Formula; Symmetry; Case; Theory; Volume [Å³ per atom]
Zr6ZnAg; Pm-3; -; r2SCAN+SOC; 21
FrTl2NbSe2S2; Fmm2; -; mBEEF; 35
Ta2Pd; P4/nmm; -; DFT-HSE06; 17
Li2H4O2BrI; Pmm2; +1% uniaxial strain parallel to [001]; DFT-r2SCAN; 14